With HSE06, we obtain for a Si atom (bonded to 1 O at 1.66 Å and 3 Si at 2.32 to 2.35 Å; 4.3 Å from the defect's centre; 1.1 Å into the Si from the interface) at interstitial H (charge -1; 2.6 Å into the Si from the interface) in a stack of SiO2 on Si(110) (remark: one small model of the interface) a silicon partial atomic charge (IAO scheme, ground state) of 0.52 e.